[r²SCAN] ScIn2 [I41/amd]: mean Bader basin volume (Sc) = 13.4 Å³, mean Bader basin volume (In) = 27.2 Å³
[r2SCAN+rVV10] H1 Se1 Te1 V1 [R3m]: nearest neighbours (V–H) = 1.94 Å, nearest neighbours (V–Se) = 2.52 Å, nearest neighbours (H–Te) = 2.66 Å